Simulation summary

crystal & symmetry & case & method & remark & result \\
\hline
Sn₃Ge₂ & Imm2 & - & r2SCAN & - & lowest zone-center optical phonon frequency (negative if imaginary) 38.75 cm⁻¹ \\
InAu5Al & P4/mmm & - & PET-OMat-S (machine-learned potential) & - & lowest zone-center optical phonon frequency (negative if imaginary) 40.76 cm⁻¹ \\
ZrMoS₃Te & P3m1 & at p = 4 GPa & r2SCAN+D3(BJ) & - & lowest zone-center optical phonon frequency (negative if imaginary) 34.90 cm⁻¹ \\
BaMgB2O5 & C2 & - & HSE06 & - & lowest zone-center optical phonon frequency (negative if imaginary) 102.2 cm⁻¹ \\
KInC₂O₆ & R3̄ & (0001) biaxial strain, ε = +0.8% & PBEsol & - & lowest zone-center optical phonon frequency (negative if imaginary) 106.7 cm⁻¹; average high-frequency dielectric constant 2.799; directionally averaged long-wavelength refractive index 1.673; n_e − n_o -0.263 \\
YCoAl₂ & Cmcm & uniaxially strained by +1% along [100] & r2SCAN & - & lowest zone-center optical phonon frequency (negative if imaginary) 113.2 cm⁻¹ \\
ScInS₃ & P2₁/m & under uniaxial strain of +1.5% in the [010] direction, other dimensions fixed & HSE06+D3 & - & lowest zone-center optical phonon frequency (negative if imaginary) 30.23 cm⁻¹ \\
LiPd₂Sn & Fm3̄m & - & BEEF-vdW & - & lowest zone-center optical phonon frequency (negative if imaginary) 109.7 cm⁻¹ \\
Pd₅In & R32 & - & PET-OMat-S (machine-learned potential) & - & lowest zone-center optical phonon frequency (negative if imaginary) 72.72 cm⁻¹ \\
CaPd₂Sn & R3̄m & uniaxially strained by +4.5% along [11̄00] & PBEsol & - & lowest zone-center optical phonon frequency (negative if imaginary) 69.84 cm⁻¹ \\
B19 TiPd & Pmma & - & LDA & - & lowest zone-center optical phonon frequency (negative if imaginary) 75.66 cm⁻¹ \\
PdCuAl₂ & Fm3̄m & - & LDA & - & lowest zone-center optical phonon frequency (negative if imaginary) 119.7 cm⁻¹ \\
Ti₅Mo₃ & P4/mmm & - & PET-MAD-S 1.6 (machine-learned potential) & - & lowest zone-center optical phonon frequency (negative if imaginary) 48.30 cm⁻¹ \\
GaAlBiSb & Cc & +1.5% shear strain between [001] and [010] & r2SCAN & - & lowest zone-center optical phonon frequency (negative if imaginary) 48.43 cm⁻¹ \\
Cd₂Sn₂AsP₃ & C2 & - & PBEsol & - & lowest zone-center optical phonon frequency (negative if imaginary) 50.94 cm⁻¹ \\
K₂MgTe₂ & Ibam & - & PET-OMAD-S+D3(BJ) (machine-learned potential) & - & lowest zone-center optical phonon frequency (negative if imaginary) 46.96 cm⁻¹ \\
NaGaAs & C2/m & -3% biaxial strain in the (001) plane, other dimensions held & BEEF-vdW & doubtful: the pseudopotential, basis or grid may have caused an error & lowest zone-center optical phonon frequency (negative if imaginary) 30.95 cm⁻¹ \\
Pd₂PtAu & P4/mmm & - & PBEsol & - & lowest zone-center optical phonon frequency (negative if imaginary) 76.12 cm⁻¹ \\
MgCoGe & P4/nmm & - & LDA & - & lowest zone-center optical phonon frequency (negative if imaginary) 145.0 cm⁻¹ \\
BaPbF6 & R-3 & +2.25% shear strain between [1-100] and [0001] & PBEsol & - & lowest zone-center optical phonon frequency (negative if imaginary) 79.08 cm⁻¹; average high-frequency dielectric constant 2.780; directionally averaged long-wavelength refractive index 1.667 \\
HfTiSe₄ & P2/m & (100) biaxial strain, ε = +1% & rVV10 & - & lowest zone-center optical phonon frequency (negative if imaginary) -82.39 cm⁻¹ \\
Ag2SbS3 & Imm2 & - & HSEsol & doubtful: it relaxed to a cell whose proportions differ from the given one's by over 8% & lowest zone-center optical phonon frequency (negative if imaginary) 39.05 cm⁻¹ \\
Au₂Ni₄In₂BC & I4/mmm & - & SevenNet-l3i5 (machine-learned potential) & - & lowest zone-center optical phonon frequency (negative if imaginary) -223.4 cm⁻¹ \\
η-Ti₃N₂ & - & - & r2SCAN & - & lowest zone-center optical phonon frequency (negative if imaginary) 122.2 cm⁻¹ \\